DFT results

compound	space group	theory	remark	excess enthalpy over a mechanical mixture of Cm Cd$_6$S$_2$SeTe$_3$ and Cm Zn$_6$S$_2$SeTe$_3$ [meV atom⁻¹]
CdZn$_5$S$_2$SeTe$_3$	Cm, No. 8	rSCAN	doubtful: it includes the strain energy of another functional's geometry	-6.831